Calculated properties

compound & system & method & result \\
\hline
isolated neutral He–Fe atom pair & lowest-energy electronic solution found & scalar-relativistic r2SCAN & splitting between the two lowest-energy electron configurations found (R = 1.5 Å) 0.06 eV; splitting between the two lowest-energy electron configurations found (R = 1.6 Å) 0.01 eV; splitting between the two lowest-energy electron configurations found (R = 1.8 Å) 0.06 eV; splitting between the two lowest-energy electron configurations found (R = 2 Å) 0.10 eV; splitting between the two lowest-energy electron configurations found (R = 2.2 Å) 0.11 eV; splitting between the two lowest-energy electron configurations found (R = 2.4 Å) 0.12 eV \\
an isolated pair of neutral Ni and Ba atoms & lowest electronic state found & scalar-relativistic r2SCAN & splitting between the two lowest-energy electron configurations found (R = 0.4 Å) 0.66 eV; splitting between the two lowest-energy electron configurations found (R = 0.45 Å) 0.42 eV; splitting between the two lowest-energy electron configurations found (R = 0.5 Å) 0.97 eV; splitting between the two lowest-energy electron configurations found (R = 0.6 Å) 0.61 eV; splitting between the two lowest-energy electron configurations found (R = 0.7 Å) 0.19 eV; splitting between the two lowest-energy electron configurations found (R = 0.8 Å) 0.49 eV \\
an isolated pair of neutral Ba and Os atoms & lowest electronic state found & scalar-relativistic r2SCAN & splitting between the two lowest-energy electron configurations found (R = 0.45 Å) 0.88 eV; splitting between the two lowest-energy electron configurations found (R = 0.5 Å) 0.03 eV; splitting between the two lowest-energy electron configurations found (R = 0.6 Å) 0.03 eV; splitting between the two lowest-energy electron configurations found (R = 0.8 Å) 0.44 eV; splitting between the two lowest-energy electron configurations found (R = 0.9 Å) 0.69 eV; splitting between the two lowest-energy electron configurations found (R = 1 Å) 0.67 eV \\
isolated neutral Ca–Ge atom pair & lowest-energy electronic solution found & scalar-relativistic r2SCAN & splitting between the two lowest-energy electron configurations found (R = 0.5 Å) 0.26 eV; splitting between the two lowest-energy electron configurations found (R = 0.8 Å) 0.60 eV; splitting between the two lowest-energy electron configurations found (R = 0.9 Å) 0.15 eV; splitting between the two lowest-energy electron configurations found (R = 1 Å) 0.92 eV; splitting between the two lowest-energy electron configurations found (R = 1.8 Å) 0.44 eV; splitting between the two lowest-energy electron configurations found (R = 2 Å) 0.29 eV \\
isolated neutral Cr–W atom pair & lowest-energy electronic solution found & scalar-relativistic r2SCAN & splitting between the two lowest-energy electron configurations found (R = 0.7 Å) 0.12 eV; splitting between the two lowest-energy electron configurations found (R = 0.8 Å) 0.98 eV; splitting between the two lowest-energy electron configurations found (R = 1.1 Å) 0.96 eV; splitting between the two lowest-energy electron configurations found (R = 1.2 Å) 0.88 eV; splitting between the two lowest-energy electron configurations found (R = 1.3 Å) 0.90 eV \\
isolated neutral Sn–Bi atom pair & lowest-energy electronic solution found & scalar-relativistic r2SCAN & splitting between the two lowest-energy electron configurations found (R = 0.9 Å) 0.29 eV; splitting between the two lowest-energy electron configurations found (R = 2.2 Å) 0.68 eV; splitting between the two lowest-energy electron configurations found (R = 2.4 Å) 0.15 eV \\
isolated neutral S–Cu atom pair & lowest-energy electronic solution found & scalar-relativistic r2SCAN & splitting between the two lowest-energy electron configurations found (R = 0.45 Å) 0.41 eV; splitting between the two lowest-energy electron configurations found (R = 0.5 Å) 0.91 eV; splitting between the two lowest-energy electron configurations found (R = 1 Å) 0.46 eV; splitting between the two lowest-energy electron configurations found (R = 1.1 Å) 0.14 eV; splitting between the two lowest-energy electron configurations found (R = 1.2 Å) 0.58 eV; splitting between the two lowest-energy electron configurations found (R = 1.3 Å) 0.89 eV \\
isolated neutral Kr–Tc atom pair & lowest-energy electronic solution found & scalar-relativistic r2SCAN & splitting between the two lowest-energy electron configurations found (R = 1.1 Å) 0.67 eV; splitting between the two lowest-energy electron configurations found (R = 1.2 Å) 0.19 eV; splitting between the two lowest-energy electron configurations found (R = 1.3 Å) 0.18 eV; splitting between the two lowest-energy electron configurations found (R = 1.4 Å) 0.57 eV; splitting between the two lowest-energy electron configurations found (R = 1.5 Å) 0.62 eV; splitting between the two lowest-energy electron configurations found (R = 1.6 Å) 0.58 eV \\